DFT results

formula & system & method & remark & C_Q(⁶⁷Zn) [MHz] & quadrupole asymmetry parameter η \\
\hline
glassy InGaZnO4 & Zn atom (bonded to 4 O; 3.24 Å from the defect) at interstitial H (charge -1; as H on metal; nearest metals Ga at 1.6 Å, In at 2.5 Å, In at 2.8 Å, In at 3.1 Å and Ga at 3.2 Å) & r2SCAN meta-GGA & such values missed their lab check; a learned potential made the glass; usually not the lowest form at this charge; the sign means little, as η is near 1 & -19.1 & 0.99 \\